Calculated properties

| Crystal | Symmetry | Functional | Lowest optical phonon at Γ (negative if imaginary) by a learned potential [cm⁻¹] | Highest phonon at Γ without the LO shift by a learned potential [cm⁻¹] | Lowest phonon among the waves that double the cell (negative if imaginary) by a learned potential [cm⁻¹] | Most imaginary phonon (negative, or 0 if there is none) by a learned potential [cm⁻¹] | Top of the phonon spectrum by a learned potential [cm⁻¹] | Mean phonon frequency by a learned potential [cm⁻¹] |
|---|---|---|---|---|---|---|---|---|
| Ru2VO7 | P2/c | PET-OMat, harmonic, on a structure that the potential relaxed and DFT didn't | 52 | 869 | 31 | 0 | 887 | 387 |
| Al2O5Sr2 | P-1, no. 2 | PET-MAD, harmonic, on a structure that the potential relaxed and DFT didn't | 64 | 893 | 42 | 0 | 914 | 381 |
| CrIrSi2 | P21/c, no. 14 | PET-OMat, harmonic, on a structure that the potential relaxed and DFT didn't | 100 | 444 | 78 | 0 | 444 | 251 |
| CuInZrTe4 | P3m1 | PET-MAD, harmonic, on a structure that the potential relaxed and DFT didn't | 22 | 208 | 9 | 0 | 208 | 116 |
| MoCu3 | P3 | PET-MAD, harmonic, on a structure that the potential relaxed and DFT didn't | 11 | 314 | 5 | 0 | 315 | 163 |
| NiPtS2 | P41, no. 76 | PET-MAD, harmonic, on a structure that the potential relaxed and DFT didn't | 47 | 453 | 28 | 0 | 453 | 260 |
| RhSb3Zn3 | P21/m, no. 11 | PET-MAD, harmonic, on a structure that the potential relaxed and DFT didn't | 42 | 240 | 23 | 0 | 240 | 115 |
| NbSn2Ti | Pm, no. 6 | PET-MAD, harmonic, on a structure that the potential relaxed and DFT didn't | 41 | 282 | 24 | 0 | 282 | 152 |